{"formula": "YPdSb", "sg": "No. 186", "xc": "r²SCAN", "ε″ (interband, 0.5 eV)": 15, "ε″ (interband, 0.75 eV)": 11, "ε″ (interband, 1 eV)": 10, "ε″ (interband, 1.25 eV)": 9.0, "ε″ (interband, 1.5 eV)": 8.7, "ε″ (interband, 2 eV)": 14}
{"formula": "TiIr2Pd", "sg": "No. 123", "xc": "r²SCAN", "ε″ (interband, 0.5 eV)": 23, "ε″ (interband, 0.75 eV)": 31, "ε″ (interband, 1 eV)": 35, "ε″ (interband, 1.25 eV)": 27, "ε″ (interband, 1.5 eV)": 36, "ε″ (interband, 2 eV)": 47}